borophosphosilicate glass with a 3:2:14 molar ratio of boron to phosphorus to silicon (model composition Si$_{28}$B$_{6}$P$_{4}$O$_{75}$), reaction P-O + NH3 → P-NH2 + H-O of one molecule with one P-O bond, at one 1.58 Å bond picked as typical, with the attacked P bonded to 4 O, and the leaving O to 1 B and 1 P at an angle of 140° to the bond, in the product / r2SCAN+rVV10 (remark: the glass is a bond-switching model; other bonds change too) / q$_{Bader}$(attacked P) 3.76 e / Bader charge of the leaving oxygen -1.49 e / Bader charge on the N atom of the molecule -1.69 e / net atomic charge of the transferred H from Bader analysis 0.69 e
phosphosilicate glass (PSG) with P:Si = 1:8 (Si$_{32}$P$_{4}$O$_{74}$ model), reaction P-O + HF → P-F + H-O of one molecule with one P-O bond, at one 1.59 Å bond picked for a low product, with the attacked P bonded to 4 O, and the leaving O to 2 P at an angle of 132° to the bond, before the molecule comes / r2SCAN+rVV10 (remark: the glass is a bond-switching model) / q$_{Bader}$(attacked P) 3.75 e / Bader charge of the leaving oxygen -1.55 e